DFT results

compound, system, theory, remark, result
am-InGaZnO4, "H atom (neighbours Ga at 1.62 Å (which has 3 O), In at 2.21 Å (5 O); nearest O at 2.58 and 2.97 Å) at an O vacancy holding one H (charge +1; as H on metal; the missing O was bonded to 2 In and 1 Ga; nearest metals Ga at 1.8 Å, In at 2.2 Å, In at 3.0 Å, Ga at 3.7 Å and Ga at 3.7 Å)", LAK on r2SCAN geometries, "such values missed their lab check, which had only other elements; a learned potential made the glass", quadrupole coupling C_Q of ²H 0.063 MHz; field-gradient asymmetry η 0.35
N-incorporated SiO2 on 4H-SiC(11-20), N atom (bonded to 3 Si at 1.73 to 1.88 Å; 1.9 Å from the defect's centre; 0.9 Å into the 4H-SiC from the interface) at a Si dangling bond (backed by two C and one N) (charge -1; 0.4 Å into the 4H-SiC from the interface) in a stack, r2SCAN ΔSCF on HSE06 geometries, atoms' shifts narrowly missed their lab check; one small model of the interface, core-level N 1s binding-energy shift (relative to the same atom without the defect) -1.21 eV
amorphous In-Ga-Zn oxide (In:Ga:Zn = 2:1:1), "Zn atom (bonded to 4 O; 2.34 Å from the defect) at interstitial H (charge +1; as a hydroxyl; nearest metals Zn at 2.3 Å, In at 2.6 Å, In at 2.7 Å, In at 2.9 Å and In at 2.9 Å)", LAK on r2SCAN geometries, such values missed their lab check; a learned potential made the glass, quadrupole coupling C_Q of ⁶⁷Zn -17.6 MHz
silicon dioxide (SiO2), "lattice O atom given an initial recoil energy, alpha-quartz lattice, 180-atom simulation box at 0 K, [1 -0.75 -0.25 0.2] recoil from a site 2-fold coordinated by Si, 66° off head-on with a bonded neighbor, O atom 3.0 Å along and 1.4 Å off the launch line", r2SCAN molecular dynamics, "this method missed its lab check in oxides; may be off, as a trajectory didn't conserve energy well; from the kinematics of one head-on collision with a free atom", minimum H ion energy to give the threshold recoil (for any lasting damage) 73.5 eV; minimum He ion energy to give the threshold recoil (for any lasting damage) 25.6 eV; minimum B ion energy to give the threshold recoil (for any lasting damage) 17.0 eV; minimum F ion energy to give the threshold recoil (for any lasting damage) 16.5 eV; minimum Ar ion energy to give the threshold recoil (for any lasting damage) 20.1 eV; minimum As ion energy to give the threshold recoil (for any lasting damage) 28.3 eV
the gas-phase reaction CH3CH2CH2CH2CH3 → CH3CH2CH2CH2 + CH3, -, rev-vdW-DF2//PBE0-D3(BJ), not checked against measurements, reaction enthalpy at 298 K 366.4 kJ/mol
aqueous equilibrium [Cu(CN)2(H2O)2]⁻ + CN⁻ ⇌ [Cu(CN)3]²⁻ + 2 H2O, "ligand, in any protonation state: cyanide", PBE0-D3(BJ)/SMD//B3LYP-D4 with 12 explicit outer waters, the same calculation in ωB97M-V/SMD missed its lab check; the method's mean absolute error on like measurements is 2.2 log units, log10 of the binding constant at 25 °C 7.4
conversion of the ring species cyclo[C(CH2CH3)CH2CH2CH2CH]* to cyclo[C(CH2CH3)CH2CH2CHCH]* with release of H* onto Ru(0001), -, harmonic transition-state theory on rev-vdW-DF2, this method missed its lab check on barriers, "log10 of the forward rate constant in s⁻¹ (200 °C) 11.8; log10 of the forward rate constant in s⁻¹ (300 °C) 12.0; log10 of the forward rate constant in s⁻¹ (400 °C) 12.2; log10 of the backward rate constant in s⁻¹ (300 °C, per site at unit coverages) 7.0; log10 of the reaction probability per collision from the gas (300 °C) 0.0"
gas-phase reaction GaH2(NEt2) → GaH2 + NEt2, -, a collision-limit estimate on CCSD(T)//PBE0-D3(BJ), not checked against measurements, log10 of an upper bound on the high-pressure rate constant in s⁻¹ (200 °C) -19.3; log10 of an upper bound on the high-pressure rate constant in s⁻¹ (300 °C) -12.7; log10 of an upper bound on the high-pressure rate constant in s⁻¹ (400 °C) -8.0